[hybrid DFT (HSE06)] ZnO, In–vacancy complex (In_Zn–Vac_Zn), charge +1, spin 1, about Cs symmetry, nucleus: Zn with 4 O at 1.94 to 2.00 Å, 2.0 Å from the atom with the most spin, mean of 2 alike, the higher in isotropic coupling's size of 2 such: zinc-67 nuclear quadrupole coupling constant (NQCC) = 17.3 MHz, η = 0.29, Voronoi spin population of the atom = 0.006 electrons, s contribution to the site's PAW-sphere spin magnetisation = -0.005 electrons, site-projected net spin of p character (PAW sphere) = -0.006 electrons, d-orbital spin population in the atom's PAW sphere = 0.017 electrons
[DD-PBE0 on HSE06 geometries] monoclinic InGaZnO4 [P2/m], Fe-for-Ga substitution (Fe_Ga), Ga and Zn ordered in rows, charge 0, spin 5/2, about Cs symmetry, nucleus: Zn with 4 O at 1.97 to 2.00 Å, 3.32 Å from the atom with the most spin, mean of 2 alike: zinc-67 nuclear quadrupole coupling constant (NQCC) = -5.03 MHz, Voronoi spin population of the atom = 0.007 electrons